According to HSE06 + Boltzmann transport with a constant mean free path, L12 ScIn₃ (r2SCAN lattice parameters and atomic positions) (remark: the same calculation in r2SCAN missed its lab check) has a 295 K Hall concentration (unsigned, from the mean Hall coefficient) of 3.53 ×10²² cm⁻³ and a carrier Hall mobility normalised to a mean free path of 1 nm at 295 K of 1.62 cm²/Vs.
At the CCSD(T)//ωB97X-D3(BJ) level, the removal of one bromine atom from an isolated IrClBr molecule to leave IrCl (remark: not checked against measurements; includes a large, rough spin-orbit shift) shows an energy required to break the bond at T = 0 K of 3.45 eV.
At the HSE06 (relaxed in HSE06) level, an interstitial N₂ molecule in a-GaZnO with Ga:Zn = 1:5 (mean for sites next to voids, Fermi energy at the conduction band edge, with respect to gaseous N₂) (remark: a learned potential made the glass; not checked against measurements; without dispersion) shows an energy of formation for charge state 0 of 1.12 eV.
At the RPBE//rev-vdW-DF2 level, MoO(NH₃)Cl₂* rearrangement to MoO(HCl)(NH₂)Cl* over Mo/N-terminated β-Mo₂N(001) (remark: this method puts whole depositions too far uphill) shows a reaction energy E_rxn, non-interacting separate adsorbates of 1.39 eV.
According to r2SCAN, zirconium replacing gallium (Zr_Ga) in zinc blende gallium arsenide (charge +1, atom: As with 3 Ga at 2.48 Å and 1 Zr at 2.60 Å, 2.6 Å from the defect) has a ground-state Bader charge of As of -0.91 e and a Bader charge difference Δq of As (defective minus pristine crystal) of -0.24 e.
According to RPBE//rev-vdW-DF2, SiH₂CH₃* → CH₃* + SiH₂* on Ni(111) has an energy barrier for the surface reaction from the adsorbed initial state of 1.22 eV.
According to r2SCAN, an O atom (bonded to 1 In and 2 Zn at 1.87 to 1.99 Å) in low-density a-InGaZnO₄ (ρ = 4.75 g/cm³) (pristine, quenched model 2) (remark: such values missed their lab check; a learned potential made the glass; the sign means little, as η is near 1) has a ¹⁷O C_Q of 5.74 MHz and an EFG asymmetry parameter η of 0.92.
At the PBE0-D3(BJ)//ωB97X-D3(BJ) level, the gas-phase dissociative electron attachment e⁻ + CHFBr → CFBr + H⁻ (remark: not checked against measurements) shows a thermodynamic threshold (T = 0 K) of 2.80 eV.
At the HSE06 level, titanium replacing silicon (Ti_Si) in 4H-silicon carbide (4H polytype, charge -1, spin 1/2, on the quasi-cubic site of Si, about C1 symmetry, nucleus: Ti with 4 C at 2.02 to 2.12 Å, part of the defect and with the most spin) (remark: transition-metal guests' couplings missed their lab check; not fully relaxed; sensitive to the k-mesh; much of the isotropic part may be the PAW potential's error; the orbital term is left out, and may be large) shows an A_iso(⁴⁷Ti) of 28.9 MHz.
At the r2SCAN+rVV10//rev-vdW-DF2 level, the overall reaction NbI₅(g) + (13/2) Si₂H₆(g) = NbSi₂(s) + (5/4) SiI₄(g) + (39/4) SiH₄(g) (remark: this method missed its lab check, putting depositions too far uphill) shows a ΔEel for the reaction of -2.77 eV, a free energy change of the reaction at 200 °C, 1 bar of each gas of -4.33 eV, a free energy change of the reaction at 300 °C, 1 bar of each gas of -4.61 eV and a free energy change of the reaction at 400 °C, 1 bar of each gas of -4.88 eV.
According to r2SCAN+rVV10//rev-vdW-DF2, the dissociation of adsorbed CH₃CCHCCH₃ into adsorbed CH₃CCHCCH₂ and H on the Al/Ir-terminated IrAl(110) surface (remark: not checked against measurements) has a reaction energy E_rxn, non-interacting separate adsorbates of 0.23 eV.
According to r2SCAN+rVV10, Ti(OiPr)4 adsorbed on TiN(111), with a full layer of O in the places of the next N, and H on one O in three (adsorbed without dissociation, 0.62/nm²) (remark: an idealized termination) has a total Bader charge summed over the adsorbate atoms, net of nuclear charge of 0.09 e and a change in work function on adsorption (ΔΦ) of -0.52 eV.
According to rev-vdW-DF2, dissociation of adsorbed Si₂H₆ into adsorbed SiH₃SiH₂ and an adsorbed H atom on Ni-terminated δ-Ni₂Si(100) (axes b < a < c) (remark: it probably has a faster way to split) has a Si-H bond length in the transition state (breaking bond) of 2.08 angstrom, a magnitude of the imaginary vibrational wavenumber at the saddle point, slab kept rigid of 397 cm^-1, a Bader charge on the adsorbate in the transition state (net) of -0.01 e and a ZPE correction to the forward barrier of -0.04 eV.
According to rev-vdW-DF2//r2SCAN+rVV10, ZrCp(NMe2)3 adsorbed on α-cristobalite SiO2(101) with 4.9 single silanols per nm² (coverage 0.61 per nm², reacted: ZrC11H24N3 (with H from the surface, on O)) (remark: the same calculation in r2SCAN+rVV10 missed its lab check; other products may be lower) has an E_ads for reactive adsorption from the gas phase (negative if exothermic) of -2.06 eV.
At the PBEsol level, H at the fcc Ir Σ9 (114)[1-10] symmetric tilt GB (Γ = 1/1.25 atoms/nm²) (remark: only its sign in r2SCAN was checked against measurements; the parted cell's thin grains changed as it relaxed) shows a ΔW_sep per solute atom (Rice-Wang), solute at the most stable site of either fracture surface, negative for embrittlement of -0.88 eV.
According to r2SCAN+rVV10, a free-standing (111) slab of polar orthorhombic (Pca21) ZrO₂ with 5 cation layers (polar axis ∥ c, double-sided HCl adsorption at 3 per 46 Å² per face) (remark: not checked against measurements; it may have no barrier to the lower form; only metastable) has a ⟨dM–O⟩ for μ_3-O at the positive polar surface of 2.12 angstrom, an average q_Bader of O bound to 3 cations (P+ face) of -1.31 e, a ⟨dM–O⟩ for μ_4-O at the positive polar surface of 2.20 angstrom, an average q_Bader of O bound to 4 cations (P+ face) of -1.35 e, a mean bond distance to the cations for 3-coordinate OH on the positively polarised face of 2.32 angstrom and a ⟨q_Bader⟩ for OH coordinated by 3 cations on the positive polar face of -0.70 e.